1. ordered TaAs0.25P0.75 (space group C2, No. 5): PET-OMAD-S (machine-learned potential) transverse wave speed cT in a polycrystalline solid 2.990 km/s, ΘD (elastic) 394.4 K
2. ordered Zn0.5Cd0.5Se (space group Cm, No. 8): PBEsol transverse wave speed cT in a polycrystalline solid 1.898 km/s, ΘD (elastic) 216.5 K